Simulation summary

According to r²SCAN+rVV10, the band of the rock of SiH3 bonded to Ge (4 modes per cell) at the reacting site after the step Si2H6(g) → SiH3* + SiH3* (at the two atoms of one dimer (bare Ge and bare Ge)) on Ge(001)-2×1 with adsorbed H on all spectator sites (cell area 2.6 nm²) (remark: the product may have lower forms) has a harmonic wavenumber (intensity-weighted mean) of 505 cm-1 and a harmonic wavenumber with D in place of H of 377 cm-1.